bare (-111) surface of monoclinic HfO2, F atom (bonded to W; one of 4 alike) of intact adsorbed WF6, θ = 0.76 nm⁻² / r2SCAN+rVV10 (remark: at best metastable, as a reacted form is lower) / bond length F-W: 1.87 Å / height above the adsorbate-free surface's top heavy atom: 2.0 Å